Lu5Cu4Zr10N20 (Cm) by r²SCAN (remark: the magnetic order is undecided) => largest atomic moment 0.18 μB, magnetisation 0.02 T, size of the spin polarisation at Fermi level 100 %, lead of parallel spins over the best other order 0.0 meV per magnetic atom
AlHgMgCuTe4 (I-4) by r²SCAN => volume 30.8 Å³ per atom
Pd6Fe2B (Fm-3m) by r²SCAN => volume 14.0 Å³ per atom
Ni2Y(0001) surface (P6/mmm), spin-paired calculation by LDA => surface energy 1.90 J/m²